Simulation summary

substitutional S at the Ru site of the Σ5 (210)[001] symmetric tilt grain boundary in CsCl-type RuAl, solute on the Ru site 1.5 Å away from the interface plane, boundary area of 1.19 nm² per solute atom by DFT (r2SCAN) (remark: not checked against measurements) -> E_seg relative to a substitutional site in bulk RuAl (negative if bound) -0.43 eV
Ru substituting for Al at the coincidence interface of RuAl(110) with N-terminated TiN(111), one antisite atom per 1.64 nm², matched at 13:21 surface cells, rotated by 11.3°, TiN strained by 1.7% and -1.2% by DFT (PBEsol) (remark: not checked against measurements; an idealized interface, with no sites tried inside the TiN) -> ΔE_seg for the lowest-energy segregation site, bulk RuAl substitutional reference (negative = attractive) -0.18 eV